Computed values

We ran rVV10 on molysite (FeCl3) and found that its lattice constant a is 6.120 angstrom, its c-axis lattice parameter is 16.91 angstrom, its density ρ is 2.946 g/cc and its avg. NN distance rNN is 2.350 angstrom. Experimentally, it has a = 6.05, c = 17.38 Å (α-TiCl3 type, X-ray diffraction) and a density of 2.904 g/cm³ (molysite).

When HfZrSi2O8 (I-4m2) is calculated with GGA-PBEsol, the lattice constant a is 6.599 angstrom, the c-axis lattice parameter is 5.971 angstrom, the density ρ is 5.796 g/cc and the avg. NN distance rNN is 1.712 angstrom.